* 9R-BaMnO3 [R-3m]: r²SCAN bulk modulus B 121 GPa
* monoclinic Sr2CdIn3 [Cm]: r2SCAN+rVV10 bulk modulus B 42 GPa
* ScNbCN [R3m]: r²SCAN bulk modulus B 252 GPa
* ThFeAsN [P4/nmm]: r²SCAN bulk modulus B 90 GPa
* rhombohedral Y4As3 [R-3m]: r2SCAN+D4 bulk modulus B 66 GPa
* inverse spinel nickel gallate [Imma]: r2SCAN+U bulk modulus B 212 GPa
* Ti2NiSi2 [P4/mbm]: r²SCAN bulk modulus B 171 GPa
* Ti19O30 [P1]: r²SCAN bulk modulus B 213 GPa